When NbMoN<sub>2</sub> (P-3m1, No. 164) (-1% biaxial strain in the (0001) plane) is calculated with r2SCAN, the strain normal to the (0001) plane is 0.492 %.
When Ge<sub>3</sub>Si<sub>3</sub>N<sub>8</sub> (P-6, No. 174) (-1.2% biaxial strain in the (0001) plane) is calculated with PBEsol, the strain normal to the (0001) plane is 0.548 %.